DFT results

When a surface N atom (bonded to 3 Al, and to In of the adsorbate; level with the adsorbate-free surface's top heavy atom; one of 2 alike) beside reacted InMe3 (split into CH3In (on N) and 2 × CH3 (on Al)) on pristine AlN(10-10) (θ = 1.08 nm⁻²) is calculated with r2SCAN+rVV10 (remark: other products may be lower), the shortest bond length N-Al is 1.85 Å, the longest bond length N-Al is 1.91 Å and the bond length N-In (to the adsorbate) is 2.20 Å.